DFT results

PBEsol run on polar orthorhombic (Pca21) ZrO2 with Ce on 12.5% of the cation sites, ε_biax = -2%, (111) film, one Zr28Ce4O64 SQS, monodomain, axes: 1 long, 3 along P (P = 0 in fluorite) (remark: not checked against measurements) finished: elastic tensor component C44 = 74 GPa, elastic tensor component C55 = 76 GPa, elastic tensor component C66 = 111 GPa
CCSD(T)//ωB97X-D3(BJ) run on gas-phase DEA reaction ScOF + e⁻ → ScF⁻ + O (remark: not checked against measurements) finished: thermochemical reaction threshold ΔE(0 K) = 5.90 eV
HSE06 on r2SCAN geometries run on hexagonal GaN (P63mc) with Si substituting for 6.25% of the Ga atoms (2.7×10²¹ cm⁻³), periodically repeated neutral dopants, lattice constants fixed at the undoped r2SCAN values, no SOC (remark: not checked against measurements) finished: EF − EC (rigid-band approximation, undoped host at the same electron concentration) = 1.897 eV, density of states at EF with the host bands unperturbed and EF shifted to give the same electron concentration = 3.6e+21 per eV per cm³
LDA run on wurtzite-type Al0.67Sc0.33N doped with silicon on 4.17% of the cation sites and carbon on 4.17% of the anion sites, zero external stress, random alloy modelled by one Al30Sc16Si2C2N46 SQS (remark: the same calculation in r2SCAN+rVV10 missed its lab check) finished: squared thickness-mode coupling factor k_t² = 23.5 %
ωB97M-V/C-PCM//B3LYP-D4 run on hydrolysis of the Si–H bond of the silicon cluster model SiH(SiH3)2-H in water, direct reaction in pure water with 2 more waters included explicitly, no intermediate adduct (remark: this method missed its lab check) finished: overall free-energy barrier ΔG‡ (25 °C, largest climb from the reactants or any earlier minimum) = 151.7 kJ/mol, log10(k_Eyring/s⁻¹) per bond at 25 °C in pure water = -13.8
RPBE-D3//r2SCAN+rVV10 run on NH3 adsorbed on bare zinc-blende ZnS(110), intact molecule, surface coverage 0.82 nm^-2 (remark: the same calculation in r2SCAN+rVV10 missed its lab check) finished: Ead (negative values indicate attraction to the surface) = -1.15 eV
PBEsol run on (Mg, W)-codoped w-AlN with Mg on 25% and W on 8.33% of cation sites, stress-free, Al32Mg12W4N48 SQS supercell, one configuration, monodomain (remark: the same calculation in r2SCAN+rVV10 missed its lab check; the gap is narrow, which makes responses unsure) finished: piezoelectric strain constant d33 = 12.9 pm/V, piezoelectric strain constant d31 = -4.8 pm/V, piezoelectric strain constant d15 = -3.6 pm/V, clamped-film piezoelectric coefficient d33,f along c = 8.60 pm/V
PBEsol ΔSCF on r2SCAN+rVV10 geometries run on bare Al(111), Cl atom (bonded to Al of the surface) of the adsorbed product of the step HfCl4 → HfCl3* + Cl*, coverage 0.91 per nm² (remark: its lab check passed, but had no case like this; the product may have lower forms) finished: Cl 2p3/2 core-level binding energy relative to EF (calibrated against one experimental peak) = 198.09 eV